First-principles data

DFT-r2SCAN predicts that substitutional nitrogen on the oxygen site adjacent to substitutional nitrogen on the oxygen site in magnesium oxide MgO has a (3+/2+) triple donor level above the valence band of 0.54 eV, a (2+/−) transition level above the valence band of 1.42 eV and a (−/2−) double acceptor level above the valence band of 2.83 eV.
DFT-HSE06 gives a sulfur-on-indium antisite in monoclinic bismuth indium sulfide Bi3In5S12 (C2/m) (at (0, 0, 0), Wyckoff 2a) a (+/−) transition level above the valence band of 0.79 eV and a (+/−) transition level below the conduction band of 1.29 eV.
r²SCAN with HSE06 band edges predicts that hydrogen at an interstitial site in monoclinic yttrium aluminum nitride YAl3N4 (Cm) (remark: further charges may be stable) has a (+/−) transition level above the valence band of 2.99 eV and a (+/−) transition level below the conduction band of 0.72 eV.
r²SCAN+rVV10 with HSE06 band edges predicts that interstitial Cu in La3Cu3Bi4 (I-43d) has a (+/0) donor level above the valence band of 0.53 eV and a (+/0) donor level below the conduction band of 0.01 eV.